| crystal | case | theory | remark | lower bound on the uptake rate on W(110) relative to that on Si3N4 at 550 °C, as log10 | upper limit of the log10 uptake-rate ratio W(110)/Si3N4 at 550 °C |
|---|---|---|---|---|---|
| bare W(110) versus amorphous Si3N4 with 4.3 NH2 and 4.3 NH per nm² | initial uptake of MoCl5 after the inhibitor p-toluidine (100 Pa; a full layer wherever it stays), precursor at 10 Pa | transition-state theory on rev-vdW-DF2//r2SCAN+rVV10 (no better than guessing on published processes) | this method missed its lab check on sticking probabilities; first steps on ideal surfaces, not a film's selectivity; one patch of a glass that a learned potential made; the limits are for a further step that takes 1 s or no time; the slab has a lower form; this approach missed its lab check on selectivity; uptake on Si3N4 may be too high; uptake on W(110) may be too high | -11.9 | 1.4 |